K2BeSe2 (Ibam) / r2SCAN+rVV10 / G-modulus: 14 GPa / modulus of elasticity in tension: 36 GPa
ScPt5Ge (P4/mmm) / r2SCAN / lowest energy change on exchanging the positions of two dissimilar atoms: 2.57 eV